r2SCAN run on MgHgS2 in Cm finished: single-crystal elastic constant C44 = 23.1 GPa, single-crystal elastic constant C55 = 18.6 GPa, single-crystal elastic constant C66 = 13.1 GPa, single-crystal elastic constant C15 = 2.6 GPa, single-crystal elastic constant C25 = 6.5 GPa, single-crystal elastic constant C35 = -9.5 GPa
r²SCAN+rVV10 and PBEsol+U run on InMnCuTe3 in Cm finished: single-crystal elastic constant C46 = -4.4 GPa
r2SCAN run on γ-BeLi2SiO4 finished: single-crystal elastic constant C44 = 93.9 GPa, single-crystal elastic constant C55 = 86.8 GPa, single-crystal elastic constant C66 = 48.3 GPa
r2SCAN run on tetragonal Na3PS4 finished: single-crystal elastic constant C11 = 52.4 GPa, single-crystal elastic constant C12 = 11.0 GPa, single-crystal elastic constant C13 = 17.6 GPa, single-crystal elastic constant C33 = 42.8 GPa, single-crystal elastic constant C44 = 1.1 GPa, single-crystal elastic constant C66 = 13.4 GPa
r²SCAN+U and HSE06 run on MnBa2Ge2O7 in P-421m finished: single-crystal elastic constant C11 = 121 GPa, single-crystal elastic constant C12 = 66.8 GPa, single-crystal elastic constant C13 = 54.7 GPa, single-crystal elastic constant C33 = 114 GPa, single-crystal elastic constant C44 = 31.5 GPa, single-crystal elastic constant C66 = 35.9 GPa
r2SCAN run on RbClO3 in R3m finished: single-crystal elastic constant C11 = 41.4 GPa, single-crystal elastic constant C12 = 13.8 GPa, single-crystal elastic constant C13 = 14.8 GPa, single-crystal elastic constant C33 = 22.1 GPa, single-crystal elastic constant C44 = 13.1 GPa, single-crystal elastic constant C14 = -1.0 GPa
r²SCAN+rVV10 and r²SCAN run on Al3AsSe3 in Cm finished: single-crystal elastic constant C46 = 6.2 GPa
r²SCAN+rVV10 and r²SCAN run on In2Mg3Se6 in R3 finished: single-crystal elastic constant C15 = -0.1 GPa
r²SCAN+rVV10 and r²SCAN run on ZnTl2I4 in P21 finished: single-crystal elastic constant C46 = -0.6 GPa
r²SCAN+rVV10 and r²SCAN run on SnInF3 in Cm finished: single-crystal elastic constant C11 = 21.1 GPa, single-crystal elastic constant C12 = -8.4 GPa, single-crystal elastic constant C13 = 8.2 GPa, single-crystal elastic constant C22 = 57.6 GPa, single-crystal elastic constant C23 = 7.7 GPa, single-crystal elastic constant C33 = 14.5 GPa
r2SCAN run on BeCdSe2 in Pmn21 finished: single-crystal elastic constant C44 = 38.9 GPa, single-crystal elastic constant C55 = 35.4 GPa, single-crystal elastic constant C66 = 17.2 GPa
r2SCAN run on Cu3Ga3SiSe8 in P-4 finished: single-crystal elastic constant C16 = 0.2 GPa
r²SCAN+rVV10 and r²SCAN run on Mg2ZnTe3 in Cc finished: single-crystal elastic constant C44 = 14.4 GPa, single-crystal elastic constant C55 = 13.8 GPa, single-crystal elastic constant C66 = 18.0 GPa, single-crystal elastic constant C15 = 6.3 GPa, single-crystal elastic constant C25 = -5.6 GPa, single-crystal elastic constant C35 = -0.1 GPa
r2SCAN run on RbOH·H2O in Cmc21 finished: single-crystal elastic constant C44 = 8.7 GPa, single-crystal elastic constant C55 = 6.2 GPa, single-crystal elastic constant C66 = 22.3 GPa
r2SCAN run on Li2SiO3 in Cmc21 finished: single-crystal elastic constant C11 = 159 GPa, single-crystal elastic constant C12 = 47.2 GPa, single-crystal elastic constant C13 = 48.0 GPa, single-crystal elastic constant C22 = 141 GPa, single-crystal elastic constant C23 = 47.0 GPa, single-crystal elastic constant C33 = 157 GPa
r²SCAN+rVV10 and r²SCAN run on RbAs in P212121 finished: single-crystal elastic constant C44 = 6.8 GPa, single-crystal elastic constant C55 = 13.5 GPa, single-crystal elastic constant C66 = 4.5 GPa
r2SCAN run on AlZnLa3S7 in P63 finished: single-crystal elastic constant C11 = 112 GPa, single-crystal elastic constant C12 = 35.0 GPa, single-crystal elastic constant C13 = 47.8 GPa, single-crystal elastic constant C33 = 64.2 GPa, single-crystal elastic constant C44 = 32.8 GPa
r²SCAN+rVV10 and r²SCAN run on In2Zn5Te8 in I-4m2 finished: single-crystal elastic constant C11 = 75.5 GPa, single-crystal elastic constant C12 = 17.1 GPa, single-crystal elastic constant C13 = 32.6 GPa, single-crystal elastic constant C33 = 58.9 GPa, single-crystal elastic constant C44 = 28.5 GPa, single-crystal elastic constant C66 = 13.2 GPa
r²SCAN+rVV10 and r²SCAN run on CdHgTe2 in Cm finished: single-crystal elastic constant C44 = 11.5 GPa, single-crystal elastic constant C55 = 16.2 GPa, single-crystal elastic constant C66 = 10.9 GPa, single-crystal elastic constant C15 = 6.5 GPa, single-crystal elastic constant C25 = -3.1 GPa, single-crystal elastic constant C35 = -1.1 GPa
r2SCAN run on Ga8O18B4 in Cm finished: single-crystal elastic constant C46 = 4.7 GPa
r2SCAN run on TiRb2Si6O15 in Cc finished: single-crystal elastic constant C46 = -8.3 GPa
r2SCAN run on ZnHgMg2S4 in I-42m finished: single-crystal elastic constant C11 = 82.2 GPa, single-crystal elastic constant C12 = 56.4 GPa, single-crystal elastic constant C13 = 54.7 GPa, single-crystal elastic constant C33 = 77.2 GPa, single-crystal elastic constant C44 = 31.6 GPa, single-crystal elastic constant C66 = 33.3 GPa
r2SCAN run on SnGa2O4 in Ama2 finished: single-crystal elastic constant C44 = 5.3 GPa, single-crystal elastic constant C55 = 37.6 GPa, single-crystal elastic constant C66 = 27.6 GPa
r2SCAN run on TiZnAs2O6 in Cm finished: single-crystal elastic constant C44 = 17.1 GPa, single-crystal elastic constant C55 = 15.3 GPa, single-crystal elastic constant C66 = 34.1 GPa, single-crystal elastic constant C15 = 13.8 GPa, single-crystal elastic constant C25 = 11.1 GPa, single-crystal elastic constant C35 = 15.5 GPa
r²SCAN+rVV10 and r²SCAN run on CaGeSe2 in Pm finished: single-crystal elastic constant C11 = 75.5 GPa, single-crystal elastic constant C12 = 38.5 GPa, single-crystal elastic constant C13 = 9.4 GPa, single-crystal elastic constant C22 = 94.8 GPa, single-crystal elastic constant C23 = 11.7 GPa, single-crystal elastic constant C33 = 105 GPa
r2SCAN run on Mg2AsO4F in Cc finished: single-crystal elastic constant C46 = 3.8 GPa
r²SCAN+rVV10 and r²SCAN run on SiSeS in Ima2 finished: single-crystal elastic constant C11 = 117 GPa, single-crystal elastic constant C12 = -1.0 GPa, single-crystal elastic constant C13 = 5.0 GPa, single-crystal elastic constant C22 = 14.4 GPa, single-crystal elastic constant C23 = 11.3 GPa, single-crystal elastic constant C33 = 13.9 GPa
r²SCAN+rVV10 and r²SCAN run on BaLiAs in P-6m2 finished: single-crystal elastic constant C11 = 80.5 GPa, single-crystal elastic constant C12 = 21.8 GPa, single-crystal elastic constant C13 = 13.5 GPa, single-crystal elastic constant C33 = 85.2 GPa, single-crystal elastic constant C44 = 19.2 GPa
r2SCAN run on LaNb3O9 in C2 finished: single-crystal elastic constant C11 = 324 GPa, single-crystal elastic constant C12 = 138 GPa, single-crystal elastic constant C13 = 133 GPa, single-crystal elastic constant C22 = 207 GPa, single-crystal elastic constant C23 = 103 GPa, single-crystal elastic constant C33 = 254 GPa
r²SCAN+rVV10 and r²SCAN run on CrO3 in Ama2 finished: single-crystal elastic constant C11 = 110 GPa, single-crystal elastic constant C12 = 12.1 GPa, single-crystal elastic constant C13 = 9.7 GPa, single-crystal elastic constant C22 = 23.7 GPa, single-crystal elastic constant C23 = 14.2 GPa, single-crystal elastic constant C33 = 29.8 GPa
r²SCAN+rVV10 and r²SCAN run on HgAg2GeSe2S2 in C2 finished: single-crystal elastic constant C46 = 0.0 GPa
r²SCAN+U and HSE06 run on WCoGdNaO6 in P21 finished: single-crystal elastic constant C44 = 69.5 GPa, single-crystal elastic constant C55 = 65.4 GPa, single-crystal elastic constant C66 = 64.7 GPa, single-crystal elastic constant C15 = 4.9 GPa, single-crystal elastic constant C25 = -2.5 GPa, single-crystal elastic constant C35 = 9.2 GPa